First-principles data

At the r2SCAN+SOC level, positive charge carriers (holes) in CuHg2AlS4 (I-4, tetragonal) (remark: The undoped crystal's own electrons and holes change the coefficient by 10 μV/K or more up to 10¹⁹ per cm³ at 600 K and up to 10²⁰ at 900 K, and the second set's often at heavier doping and lower temperature too. Those values, of which some even have their sign reversed, hang on the gap, and on giving electrons and holes the same relaxation time. r2SCAN usually makes a gap too narrow. HSE06 gives these bands a gap of 1.33 eV) shows a thermoelectric power (TEP) at 900 K with doping of 1e+18 per cubic centimetre of -201 μV K⁻¹, a thermoelectric power (TEP) at 900 K with doping of 1e+19 per cubic centimetre of 81 μV K⁻¹, a thermoelectric power (TEP) at 900 K with doping of 1e+20 per cubic centimetre of 384 μV K⁻¹ and a thermoelectric power (TEP) at 900 K with doping of 1e+21 per cubic centimetre of 206 μV K⁻¹. According to r2SCAN meta-GGA, Ca2AlGeP (P21/m) (at 600 K) has a κ_L along a of 0.84 W/m·K, a b-axis lattice thermal conductivity of 1.4 W/m·K and a lattice thermal conductivity along the c axis of 0.90 W/m·K. At the r2SCAN meta-GGA level, GaAlO3 (Pna21, orthorhombic) shows a centre of the most intense infrared absorption band of 566 cm^-1, an intensity of the strongest IR band of 357 km/mol, a total infrared intensity of 3702 km/mol and a highest polar longitudinal optical phonon frequency of 882 cm^-1. At the r2SCAN+SOC level, negative charge carriers (e⁻) in Sr3GeN3 (R-3, rhombohedral) (remark: The undoped crystal's own electrons and holes change the coefficient by 10 μV/K or more up to 10¹⁹ per cm³ at 600 K and up to 10²⁰ at 900 K, and the second set's often at heavier doping and lower temperature too. Those values hang on the gap, and on giving electrons and holes the same relaxation time. r2SCAN usually makes a gap too narrow. HSE06 gives these bands a gap of 0.79 eV) shows a thermoelectric power (TEP) at 300 K with doping of 1e+18 per cubic centimetre of -494 μV K⁻¹, a thermoelectric power (TEP) at 300 K with doping of 1e+19 per cubic centimetre of -299 μV K⁻¹, a thermoelectric power (TEP) at 300 K with doping of 1e+20 per cubic centimetre of -122 μV K⁻¹ and a thermoelectric power (TEP) at 300 K with doping of 1e+21 per cubic centimetre of -27 μV K⁻¹.